Simulation summary

r2SCAN+D3(BJ)-ATM predicts that a Bi-for-Ta substitution (Bi_Ta) in wolframite-type ScTaO4 (1 out of 4) has a substitution energy of 8.11 eV. DFT-PBEsol predicts that Ge2TiSiO8 in No. 47 has a mean atomic volume of 9.4 Å³/atom. r2SCAN+rVV10+SOC gives an In-for-Ga substitution (In_Ga) (site 3 of 3) in Ba2MgGa4Al3 in No. 21 (1 out of 12) (remark: doubtful: it includes the strain energy of another functional's geometry) a substitution energy of 0.12 eV. DFT-HSE06 predicts that a Tl-for-Ga substitution (Tl_Ga) (5-fold site) in Ba2CuGa3Al4 in No. 21 (1 out of 9) has a substitution energy of 0.56 eV. optPBE-vdW predicts that a Fe2Co3Ni2(11-20) slab in No. 160 (4.9 Å thick) has a magnetic moment per atom of 1.73 μ_B/atom. DFT-PBEsol gives the (100) surface of LaVO4 in P4/nbm (11.5 Å film) a computed direct gap E_g,dir of 2.833 eV. DFT-HSE06 predicts that a (11-20) surface slab of ordered W0.5Mo0.5Ge (~10 Å thick) has a vacuum work function of 4.47 eV. DFT-HSE06 gives CaTaNO2 in No. 140 a computed energy gap of 2.32 eV. In the lab, CaTaNO2 (Pnma) shows an optical gap of 2.4 eV (powder, diffuse reflectance onset).